Calculated properties

PBE0-D3(BJ)//ωB97X-D3(BJ) gives the gas-phase dissociation CuF(hfac) → Cu(hfac) + F (hfac: hexafluoroacetylacetonato) (remark: not checked against measurements) a bond dissociation energy D_0 of 3.72 eV. B2GP-PLYP-D3(BJ)//ωB97X-D3(BJ) predicts that the gas-phase dissociation W(O)Et4 → WEt4 + O (remark: not checked against measurements) has a bond dissociation energy D_0 of 6.73 eV. r2SCAN-D4//ωB97X-D3(BJ) predicts that the gas-phase dissociation W(CO)5(py) → W(CO)4(py) + CO (py: pyridine) (remark: not checked against measurements) has a bond dissociation energy D_0 of 1.96 eV. r2SCAN-D4//ωB97X-D3(BJ) gives the gas-phase dissociation ScCl2(OtBu) → ScCl2 + OtBu (remark: not checked against measurements) a bond dissociation energy D_0 of 5.12 eV.